Calculations on SrCu2S2 (P-3m1) with HSE06 yield a calculated band gap of 2.16 eV.